Computed values

* perovskite BaTiO3 with 1 Bi for Ba and 1 Na for Ba in 8 formula units, lowest arrangement found, stress-free, space group Cm, pseudocubic axes a ≤ b ≤ c: DFT (PBEsol) (remark: the same calculation in PBEsol on the r2SCAN+rVV10 structure missed its lab check; functionals give different space groups) optical permittivity along a 6.25, optical permittivity along b 6.25, optical permittivity along c 5.53